Computed values

When a (100)-oriented ordered Cd₀.₅Zn₀.₅Se surface [Pmn2₁] (d_slab = 4.1 Å) is calculated with PET-OMAD-S (machine-learned potential), the surface energy per unit area is 0.28 J/m2. When a (0001)-oriented CmCl₃ surface [P6₃/m] (d_slab = 4.1 Å) is calculated with GGA-PBEsol, the surface energy per unit area is 0.11 J/m2. When a (010)-oriented NbW₂TiO₈ surface [Cmm2] (d_slab = 10.3 Å) is calculated with PET-OMAD-S (machine-learned potential), the surface energy per unit area is 1.35 J/m2. We ran GGA-PBEsol on a (100)-oriented W₃TiN₄ surface [Imm2] (d_slab = 4.3 Å) and found that its surface energy per unit area is 2.90 J/m2. When a (001)-oriented SnIrY surface [Pnma] (d_slab = 15.9 Å) is calculated with HSE12s (remark: doubtful: it includes the strain energy of another functional's geometry), the surface energy per unit area is 1.51 J/m2. We ran r²SCAN+SOC on a (11-20)-oriented Cd₃MgS₃Se surface [P3m1] (d_slab = 8.3 Å) (remark: doubtful: it includes the strain energy of another functional's geometry) and found that its surface energy per unit area is 0.43 J/m2. When a (10-10)-oriented MoZr₂B₆ surface [P6/mmm] (d_slab = 13.9 Å) is calculated with SG4 (remark: doubtful: it includes the strain energy of another functional's geometry), the surface energy per unit area is 3.07 J/m2. We ran r²SCAN+rVV10 on the (100) surface of NiTa2O6 [P42/mnm] (9.5 Å film) and found that its surface energy per unit area is 1.60 J/m2. When the (110) surface of MgTiIrGa [F-43m] (10.9 Å film) is calculated with MACE-MPA-0+D3(BJ) (machine-learned potential), the surface energy per unit area is 2.07 J/m2. When a (110)-oriented CrTa₃ surface [P4/mmm] (d_slab = 4.5 Å) is calculated with PET-OMat-S (machine-learned potential), the surface energy per unit area is 2.28 J/m2. We ran HSEsol on a (110)-oriented ZnLa₈ surface [I4/mmm] (d_slab = 15.1 Å) (remark: doubtful: it includes the strain energy of another functional's geometry) and found that its surface energy per unit area is 0.74 J/m2. When a (010)-oriented Al₄Co₂Ru₃Ta surface [Amm2] (d_slab = 6.3 Å) is calculated with PET-OMat-S (machine-learned potential), the surface energy per unit area is 2.21 J/m2. We ran MACE-MPA-0 (machine-learned potential) on the (010) surface of Si2GeN4 [P21/m] (7.4 Å film) and found that its surface energy per unit area is 2.29 J/m2. When a (110)-oriented GaCoRuZr surface [F-43m] (d_slab = 8.6 Å) is calculated with LDA (remark: doubtful: it includes the strain energy of another functional's geometry), the surface energy per unit area is 2.30 J/m2. When a (10-10)-oriented AlCuZr surface [P-62m] (d_slab = 5.7 Å) is calculated with r²SCAN+D3(BJ)-ATM, the surface energy per unit area is 2.43 J/m2. We ran GGA-PBEsol on a (100)-oriented MoNb₆ surface [C2/m] (d_slab = 15.3 Å) and found that its surface energy per unit area is 2.58 J/m2.